DFT results

[r2SCAN] BeCN2 (No. 122), 600 K: phonon frequency below which 50% of the heat is carried for a grain size of 100 nm = 155 cm-1, phonon frequency below which 90% of the heat is carried for a grain size of 100 nm = 348 cm-1
[r2SCAN] CaCu2SiSe4 (I-42m) (remark: signs depend on the cell's orientation): electronic contribution to the Pockels coefficient r41 = 1.47 pm/V, electronic contribution to the Pockels coefficient r63 = 1.40 pm/V
[r2SCAN] BaO6RhTe (No. 149) (remark: without LO-TO splitting): top zone-centre optical mode = 667 cm-1
[r2SCAN] Cu2Se2SiTe2Zn (No. 5) (remark: signs depend on the cell's orientation): piezoelectric constant e34 = 0.05 C m⁻², piezoelectric constant e36 = 0.03 C m⁻²